gaseous AsMe2(OiPr), name: isopropoxydimethylarsine; binary-encounter-Bethe (BEB) theory on Hartree-Fock orbitals with an ωB97M-V threshold (remark: not checked against measurements); E(σ_max) for electron-impact ionization: 74 eV
ZnInGaO4 (space group R3m), La on In's site, ordered model, neutral; HSE06 (partly with r2SCAN force constants) + T-matrix (remark: not checked against measurements; the real, disordered material conducts heat much less well); lowest resonant phonon-scattering frequency, sharp or broad, from the scattering phase shifts: 1.8 THz
TaCl5 adsorbed on bare Pd(111), coverage 0.95 per nm², intact; vdW-DF2; closest bonding distance of adsorbate Ta to surface Pd: 2.74 Å
the reaction Ru(CH2CHCHCH2)(PhEt)* → Ru(CH2CHCHCH2)* + PhEt* on Ru(0001) precovered with 10.1 H per nm², 1.59 nm² cell, PhEt: ethylbenzene; rev-vdW-DF2 (remark: this method missed its lab check on clean surfaces' barriers; the search may have missed a lower arrangement of the layer; the clean surface was searched harder than the layer); difference in gas-referenced transition-state energy between the covered and clean surfaces (covered − clean): 0.61 eV
aq. Br2 oxidation of InCl2(H2O)-SbH2 (In-Sb bond, InSb cluster model), 1 M etchant, +3 explicit H2O, multi-step oxidation; LC-ωPBE-D3(BJ)/SMD//B3LYP-D4 (remark: this method missed its lab check; the change with temperature is unreliable; rough, as its top isn't a saddle; the metal has fewer neighbors than in many solids, so may react far more easily than its film; the metal may hold too few waters; ωB97M-V's barriers on metals are below measured ones); log₁₀(k_TST/s⁻¹) per bond (80 °C, [etchant] = 1 M): 8.8
gallium vacancy in the vicinity of the interface between a pseudomorphic Al0.25Ga0.75N layer and GaN(0001), 6.1-Å depth in Al0.25Ga0.75N relative to interface 2, where Al0.25Ga0.75N meets the (000-1) N-face of GaN, 4 bonds to N; HSE06 (remark: one site in one model; the defect moves or rebonds away from this site; includes a wider rearrangement of the stack; not converged with the cell's size; this method missed its lab check; includes rebonding); offset ΔQ of the potential energy minima in the configuration coordinate diagram, +3/0: 11.6 amu^½ Å
dehydrated amorphous SiO2 with strained, exposed Si sites and 1.4 free OH/nm², N atom (bonded to 2 C and Hf) of intact adsorbed HfCp(NMe2)3, adsorbed at a surface density of 0.69 × 10¹⁴ per cm²; PBEsol ΔSCF on r2SCAN+rVV10 geometries (remark: not checked against measurements; one small patch, and a learned potential made the glass; the surface is metastable, as it has a lower form; partly dissociated, with a bond stretched by over 18%); N 1s core-level shift (CLS) vs. N bonded to 2 C and Hf in gas-phase CpHf(NMe2)3, averaged over 3 such atoms: 1.38 eV
surface step Ir(CH2CHCH2)* + O* → Ir* + CH2CH(CH2)O* on an Ir(100) surface; rev-vdW-DF2 (remark: the saddle is only one stage's, and another may be higher; DFT didn't follow the whole path; an earlier saddle may be higher); transition-state Ir–C bond length for the bond being broken: 2.49 Å; r(C···O) of the newly forming bond in the transition structure: 2.14 Å; imaginary frequency of the transition state (magnitude, rigid slab): 304 cm^-1; net Bader charge of the adsorbate at the transition state: -0.76 e; ZPE correction to Ea,fwd: -0.04 eV
Cr adatom on a freestanding 1T-phase PtSe2 monolayer; rev-vdW-DF2 (remark: the same atoms are lower as another defect; such values missed their lab check); trap level Et − Ev (+/0): 0.49 eV; trap depth Ec − Et (+/0): 0.82 eV; position of the +1/0 defect transition level relative to E_vac: -5.37 eV; trap level Et − Ev (0/-): 1.06 eV; trap depth Ec − Et (0/-): 0.25 eV; position of the 0/-1 defect transition level relative to E_vac: -4.80 eV
V_O + H near the interface of o-Hf0.5Zr0.5O2(100) on amorphous SiO2, in orthorhombic Hf0.5Zr0.5O2, 1.8 Å from interface 1; HISS (remark: one site in one model; the defect moves or rebonds away from this site; the passivant doesn't stay bonded at the defect; includes a wider rearrangement of the stack; its depth differs with its charge; not checked against measurements); E_bind of H (isolated-atom reference, positive = stable against loss of the atom), same charge +2 with and without the atom: 0.42 eV
2H-WSe2 (P63/mmc) with F on 1% of the Se sites (3.2×10²⁰ cm⁻³), bulk layered crystal, periodic array of neutral dopants, at the undoped r2SCAN+rVV10 lattice, site symmetry m, no spin-orbit coupling; TASK on r2SCAN+rVV10 geometries (remark: not checked against measurements; another form is close in energy, and other methods may prefer it); calculated majority-spin in-gap impurity band centroid above the valence band edge: 0.38 eV; calculated lowest energy of the dopant-induced majority-spin band in the gap, referenced to the top of the valence band: 0.38 eV; calculated in-gap impurity band (IB) upper edge for majority spin (VBM = 0): 0.39 eV; occupancy of the majority-spin in-gap impurity band: 100 %; weight of the majority-spin in-gap impurity states on the F site: 6 %; weight of the majority-spin in-gap impurity band on the neighbors of F: 63 %
free-standing (111) slab of nonpolar orthorhombic (Pbcn) ZrO2 with 3 cation layers, indexed with a = 5.0 Å, b = 5.6 Å, c = 5.2 Å, no adsorbates; r2SCAN+rVV10 (remark: not checked against measurements; the Pbcn crystal isn't quite a minimum; it may have no barrier to the lower form; only metastable); layer-averaged cation Bader charge (cation layer 1, numbered from the side with the higher vacuum level): 2.63 e; layer-averaged cation Bader charge (cation layer 2, numbered from the side with the higher vacuum level): 2.68 e; layer-averaged cation Bader charge (cation layer 3, numbered from the side with the higher vacuum level): 2.62 e
interstitial B near the interface of HfO2/SiO2 on Si(001) (model 2), 0.0 Å into the amorphous SiO2 from interface 3, the second interface of SiO2 with HfO2, bonded to 2 O at charge +3, bonded to 2 Hf + 1 O at charge -1; HSE06 (remark: one site in one model; one charge is only metastable; a lower electronic state wasn't relaxed; includes a wider rearrangement of the stack; the defect moves or rebonds away from this site; a little of the charge lies in the stack's own bands; not converged with the cell's size; has a partly filled orbital; its depth differs with its charge; this method missed its lab check; includes rebonding); offset ΔQ of the potential energy minima in the configuration coordinate diagram, +1/-1: 30.4 amu^½ Å
reaction Rh(CH2CHCHCH2)(Cp)* + O* → Rh(CH2CHCCH2)(Cp)* + OH* on Rh(111) precovered with 10.2 O per nm², in-plane cell area 1.57 nm²; r2SCAN+rVV10//rev-vdW-DF2 (remark: the same calculation in rev-vdW-DF2 missed its lab check on clean surfaces' barriers; an adsorbate's ring lies on the surface, and has nearly left its metal; the barrier may be too high, as the path starts above the reactants' lowest state; the slab's lower magnetic state isn't used); barrier height from the separately adsorbed reactants: 2.47 eV
Ga-doped tetragonal (P42/nmc) Hf0.75Zr0.25O2 with Ga on 6.25% of cation sites and compensating vacancies on 1.56% of O sites, σ = 0, single SQS configuration, Hf23Zr7Ga2O63; r2SCAN (remark: the same calculation in r2SCAN+rVV10 missed its lab check; the tetragonal cell is distorted, and is tetragonal only on average); energy relative to the polar orthorhombic Pca2_1 phase: 13.7 meV per formula unit
Hf2Si2O5N2 (amorphous), reaction Hf-N + H2 → Hf-H + H-N of one molecule with one Hf-N bond, local geometry of one 2.01 Å bond selected for an energetically low transition state: target Hf linked to 3 O and 2 N, outgoing N to 4 Hf with back bonds at 96°, 103° and 151° to the reacting bond; r2SCAN+rVV10 (remark: a learned potential made the glass; other bonds change too; the attacked bond doesn't fully break); ZPE correction to ΔE_rxn (relative to the separated gas molecule and glass): 0.24 eV
the reaction Co(acac)2* + O* → Co(acac)* + CH3C(O)2CHC(CH3)O* on Co(0001), acac: acetylacetonate; harmonic transition-state theory on optB88-vdW//rev-vdW-DF2 (remark: the same calculation in rev-vdW-DF2 missed its lab check on barriers; only an estimate, as no saddle converged); log10(kf/s⁻¹) at 200 °C, per site at unit coverages: -14.9; log10(kf/s⁻¹) at 300 °C, per site at unit coverages: -10.1; log10(kf/s⁻¹) at 400 °C, per site at unit coverages: -6.7; log10 of the reverse rate constant in s⁻¹ at 300 °C, per site at unit coverages: -1.1
MgZnO2(Pmc21):Cl_O 6.25%, 2.6×10²¹ cm⁻³, ordered alloy, periodic array of neutral dopants, site beside 2 Mg and 2 Zn, at the undoped r2SCAN lattice, a competing form, moved to the site beside 2 Mg and 2 Zn, site symmetry m; r2SCAN (remark: not checked against measurements); energy relative to the preferred form with site symmetry m: 0.21 eV; mean bond distance between the chlorine atom and its first neighbours: 2.379 Å; minimum nearest-neighbour distance of Cl: 2.351 Å; largest distance from Cl to a nearest neighbor: 2.435 Å; shift of Cl away from its nominal lattice site: 0.08 Å
the gas-phase dissociative ionization e⁻ + Mg(OH)(acac) → Mg(acac)⁺ + OH + 2 e⁻, acac: acetylacetonato; PBE0-D3(BJ)//ωB97X-D3(BJ) (remark: not checked against measurements); 0 K thermochemical threshold energy: 10.69 eV
dissociative electron ionisation of an isolated TeH(NiPr2) molecule into TeH⁺, neutral NiPr2 and 2 outgoing electrons; r2SCAN-D4//ωB97X-D3(BJ) (remark: not checked against measurements); 0 K thermochemical threshold energy: 10.43 eV
Cl-covered Au(100) at a coverage of 17.8 Cl atoms/nm², starting from the clean surface, removal of one surface atom as AuCl2(g), surface area of 1.34 nm² per cell; RPBE//r2SCAN+rVV10 (remark: not checked against measurements; a lower structure may exist; a rebuilt layer, which a real surface needn't reach; an upper bound); lowest removal energy found among the sites, with any ligands supplied by the surface: -0.18 eV
BN (space group F-43m), Cu on B's site, charge -1, spin 1/2, about Cs symmetry, nucleus: B with 4 N at 1.51 to 1.59 Å, 2.57 Å from the atom with the most spin, mean of 2 alike; HSE06 (remark: in a test radical the isotropic part was over 25% off the all-electron value); ¹¹B Fermi contact term A_iso: -2.46 MHz; axial part b of the boron-11 hyperfine tensor (where A∥ = a + 2b): 1.02 MHz
single Pb atom on free-standing ML 1T-SnS2 with a top-bottom S vacancy pair at the shortest possible separation; rev-vdW-DF2 on r2SCAN+rVV10 geometries (remark: not checked against measurements); penetration barrier through the sheet from the most stable site: 1.65 eV
splitting of Ti(OH)2F-OTi(OH)3 (TiO2 model cluster) at the Ti–O bond by H2O2 (its O–O bond remaining unbroken) under aqueous conditions, 3 addl. explicit H2O, 1 M etchant, alt. path (not lowest found), ligand association at the metal first; LC-ωPBE-D3(BJ)/SMD//B3LYP-D4 (remark: this method missed its lab check; the metal has fewer neighbors than in many solids, so may react far more easily than its film; the metal may hold too few waters; ωB97M-V's barriers on metals are below measured ones; forms with a further bridge, which can be much lower, were left out); Gibbs energy of activation at 25 °C taken as the largest increase from the reactants or any preceding minimum: 46.9 kJ/mol
bare rutile TiO2(110), ordered monolayer of the carboxylic acid C9H18O2 (R-COOH → RCOO* + H*, R = octyl, H* on a surface anion); r2SCAN+rVV10 on rev-vdW-DF2 geometries (remark: not checked against measurements; sensitive to the slab's thickness; a small difference, which magnifies errors; at one density or more, not every molecule is bonded to the surface; at one density or more, protons moved, so the layer isn't quite the equation's product); differential reaction energy per molecule from 3.49 to 5.23 molecules/nm² (negative = favorable): -1.4 eV
4H-carborundum, fluorine interstitial paired with magnesium replacing silicon, 4H polytype, charge 0, spin 1/2, on the quasi-cubic site of Si, about Cs symmetry, nucleus: C with 4 Si at 1.86 to 1.89 Å, 2.92 Å from the atom with the most spin, mean of 2 alike; r2SCAN on HSE06 geometries (remark: in a test radical the isotropic part was over 25% off the all-electron value); A_iso(¹³C): 6.55 MHz; dipolar part of the ¹³C hyperfine interaction, (A∥ − A_iso)/2: 2.54 MHz
a-InZnO (In:Zn = 1:5), In atom (bonded to 5 O; 3.62 Å from the defect) at an O vacancy holding two H (charge 0; as two H on metals; the missing O was bonded to 4 Zn; nearest metals Zn at 1.9 Å, Zn at 1.9 Å, Zn at 2.3 Å, Zn at 2.4 Å and Zn at 3.1 Å); LAK on r2SCAN geometries (remark: such values missed their lab check, which had only other elements; a learned potential made the glass); indium-115 quadrupolar coupling C_Q: 143 MHz
HfSiO4 (hafnium(IV) silicate) (space group I41/amd), hydrogen interstitial paired with lanthanum replacing hafnium, charge +2, spin 1, about C1 symmetry, nucleus: O with 1 Si at 1.66 Å and 2 Hf at 2.19 to 2.29 Å, 2.25 Å from the atom with the most spin; DD-PBE0 on HSE06 geometries (remark: the defect's images may have set the spin's place); ¹⁷O hyperfine coupling (Axx + Ayy + Azz)/3: -27.5 MHz; uniaxial hyperfine constant b of the oxygen-17 nucleus (A∥ = a + 2b): -28.7 MHz; ¹⁷O quadrupolar coupling constant CQ: 4.21 MHz; site spin magnetisation (Voronoi-cell integration): 0.342 electrons
Ge(100)-(2×1), with one OH and one H on each dimer, and every OH on the same side of the row, etch step (*Ge)2(*GeH)Ge(OH) + HCl(g) → (*Ge)2GeCl(OH) + *GeH2 (HCl breaking the Ge-Ge dimer bond), at the Ge that starts bonded to O at 1.80, Ge at 2.44, Ge at 2.45 and Ge at 2.51 Å, whose 2.51 Å bond breaks, 1.28 nm² cell; rev-vdW-DF2//r2SCAN+rVV10 (remark: not checked against measurements); product energy relative to the separated reactants: -0.66 eV
product complex of the gas-phase protolysis Rh(acac)(cod) + (CH3)3CNH2 → Rh((CH3)3CNH)(cod) + Hacac, singlet; Hacac: acetylacetone (enol), acac: acetylacetonate, cod: 1,5-cyclooctadiene; ωB97X-D3(BJ); Rh-O bond length (bond that breaks during the reaction): 2.19 Å; Mayer bond index of the Rh-O bond that the reaction cleaves: 0.16; H-N bond length (bond that breaks during the reaction): 3.99 Å; Mayer bond index of the H-N bond that the reaction cleaves: 0.00; separation of the rhodium and nitrogen atoms between which the reaction forms a bond: 2.00 Å; Mayer bond order (MBO) of the Rh–N bond created during the reaction: 0.62
GeS2 (amorphous), reaction S-S + CH3OH → S-OCH3 + H-S of one molecule with one S-S bond, at one 2.06 Å bond picked as typical, with the attacked S bonded to 1 S and 1 Ge, and the leaving S to 2 S at an angle of 107° to the bond, in the product; r2SCAN+rVV10 (remark: a learned potential made the glass); S···S separation between the attacked centre and the departing atom: 3.67 Å; d(S–O) between the attacked atom and the O from the molecule: 1.66 Å; r(O_mol···H_transferred): 3.93 Å; S···H distance (leaving atom to transferred atom): 1.36 Å
bulk BP (F-43m) in which 1.56% of the boron sites are occupied by magnesium (impurity density 6.7×10²⁰ cm⁻³), neutral dopants in a periodic supercell, undoped r2SCAN lattice parameters, without SOC; LAK on r2SCAN geometries (remark: not checked against measurements; its carriers are neither clearly free nor bound; the valence band edge is ill-defined); shift of the lowest VBM sublevel (doped − undoped): -0.411 eV; spectral weight (SW) of the lowest of the levels split from the top of the valence band: 35 %; dopant-induced energy shift of the second-lowest-lying state split from the valence-band edge: 0.289 eV; spectral weight w of the second-lowest-lying state split from the VB edge: 62 %